Simulation summary

| Crystal | Symmetry | Case | Functional | Remark | Result |
|---|---|---|---|---|---|
| Fr1 O8 Sc1 Se2 | No. 147 | Cl_O defect, site 2d at 1/3 2/3 0.13, in equilibrium with the phases into which the crystal would decompose | r2SCAN with HSE06 band edges | - | formation energy with the Fermi level at midgap 1.74 eV |
| B2 Ba2 Cu1 O6 | No. 12 | (001) surface, outermost layer Ba, subsurface 2 O | r²SCAN | - | specific surface energy 0.46 J/m² |
| Ta-Rh-Sn compound TaRhSn | No. 216 | (331) surface, outermost layer Sn, subsurface Rh, from the bulk band edges | r²SCAN | - | E_vac − E_CBM 3.66 eV |
| EuPd2Sb2 (europium palladium antimonide) | No. 129 | (101) surface, outermost layer a half-occupied layer of Eu, subsurface PdSb | r²SCAN | - | specific surface energy 0.76 J/m² |
| AuInTe2 (gold indium telluride) | No. 60 | - | HSE06 | - | calculated electronic band gap of a single layer 2.34 eV |
| lithium orthoantimonate | No. 13 | Vac_O defect, site 4g at 0.26 0.14 0.02 | r2SCAN with HSE06 band edges | further charges may be stable | luminescence band width at 300 K for capture of an electron by the defect with charge +1 0.75 eV |
| F1 P1 Sr1 Zn1 | No. 129 | (101) surface, outermost layer P, subsurface ZnF | r²SCAN | - | Δz of surface P (positive away from the slab center) -0.06 Å |
| BaCrF5 (barium chromium fluoride) | No. 19 | (001) surface, outermost layer 2 F, subsurface BaF, from the bulk band edges | r2SCAN+U | - | ionization energy 6.08 eV |
| Ba5 H2 O6 | No. 164 | - | r2SCAN+rVV10 | - | layer height h from lowest to highest nucleus 17.20 Å; layer strain upon isolation from the bulk 0.2 %; interlayer spacing in the crystal 18.14 Å; shortest interlayer contact 2.45 Å |
| Na3As-type lithium phosphide | - | Zn_Li defect, site 2b at 0 0 0.25, in the growth that favours it most | r2SCAN with HSE06 band edges | - | defect formation energy at the valence band maximum (q = +1) -0.82 eV; defect formation energy at the valence band maximum (q = 0) 0.44 eV; defect formation energy at the valence band maximum (q = -1) 2.28 eV |
| Rb2Mg5As4 (rubidium magnesium arsenide) | No. 63 | As_i defect | r2SCAN+rVV10 with HSE06 band edges | - | trap level E_t − E_v (0/-1) 1.24 eV; trap depth E_c − E_t (0/-1) 0.87 eV |
| Be1 Na2 O4 Si1 | No. 14 | Si_Be defect | r2SCAN with HSE06 band edges | further charges may be stable | trap level E_t − E_v (+2/0) 4.56 eV; trap depth E_c − E_t (+2/0) 1.96 eV |